{"compound": "zincblende gallium arsenide", "space_group": "F4̄3m", "system": "interstitial tantalum, charge +1, spin 1, about C3v symmetry, nucleus: As with 4 Ga at 2.38 to 2.46 Å, 5.08 Å from the atom with the most spin, mean of 3 alike", "method": "PBEsol on HSE06 geometries", "⁷⁵As nuclear quadrupole coupling constant [MHz]": 42.2, "Voronoi atomic spin population ρ [electrons]": 0.011}